DFT results

According to r2SCAN-D4//ωB97X-D3(BJ), the reactant complex of the gas-phase silylation Al(CH3)2Cl + SiH2Cl2 → Al(SiHCl2)(CH3)Cl + CH4 (singlet) (remark: not checked against measurements) has an enthalpy change from the free reactants at 298 K of -30.6 kJ mol⁻¹.
According to r2SCAN-D4//ωB97X-D3(BJ), the post-reaction complex of the ligand exchange ZrCl4 + Si2H6 → ZrHCl3 + SiH3SiH2Cl in the gas phase (multiplicity = 1) (remark: not checked against measurements) has an enthalpy change from the free reactants at 298 K of 95.0 kJ mol⁻¹.
At the PW6B95-D3(BJ)//ωB97X-D3(BJ) level, the gas-phase WO2Cl2 + SiH3 abstraction product complex before separation into WO2Cl and SiH3Cl (total electron spin 1/2) (remark: not checked against measurements; strong spin-orbit coupling is left out) shows an enthalpy change from the free reactants at 298 K of -50.3 kJ mol⁻¹.
At the PW6B95-D3(BJ)//ωB97X-D3(BJ) level, the reactant complex of the gas-phase ligand exchange Rh(C2H4)2Cp + AlH3 → RhH(C2H4)2 + AlH2Cp (multiplicity = 1) (remark: not checked against measurements) shows an enthalpy change from the free reactants at 298 K of -75.8 kJ mol⁻¹.
At the r2SCAN-D4//ωB97X-D3(BJ) level, the product complex of the gas-phase reaction SiCl3(CH2CH2CH3) + Si(OH)(NH2)3 → Si(NH2)3(OSiCl2(CH2CH2CH3)) + HCl (singlet; second reactant: a molecular model of a silanol on nitride; surface modeled: silicon nitride) (remark: not checked against measurements) shows an enthalpy change from the free reactants at 298 K of -88.5 kJ mol⁻¹.
At the r2SCAN-D4//ωB97X-D3(BJ) level, an intermediate of the gas-phase ligand exchange Ni(EtCp)2 + AlH3 → NiH(EtCp) + AlH2(EtCp) (triplet spin state, new bonds formed and old bonds not yet broken) (remark: not checked against measurements) shows an enthalpy change from the free reactants at 298 K of -79.5 kJ mol⁻¹.
At the PW6B95-D3(BJ)//ωB97X-D3(BJ) level, the post-reaction complex of the abstraction TiCl3 + H → TiCl2 + HCl in the gas phase (2S+1 = 3) (remark: not checked against measurements) shows an enthalpy change from the free reactants at 298 K of -45.4 kJ mol⁻¹.
According to ωB97M-V//ωB97X-D3(BJ), the reactant complex of the gas-phase abstraction Ru(dmpd)2 + H → Ru(CH3C(CH2)CHC(CH2)CH2)(dmpd) + H2 (doublet; dmpd: 2,4-dimethylpentadienyl) (remark: not checked against measurements) has an enthalpy change from the free reactants at 298 K of -68.9 kJ mol⁻¹.